Formula; Space group; Functional; Optical dielectric constant calculated with r2SCAN
alpha-beryllium sulfate; -; DFT (r2SCAN); 2.39
LiPbP3O9; P-1, no. 2; DFT (r2SCAN); 2.89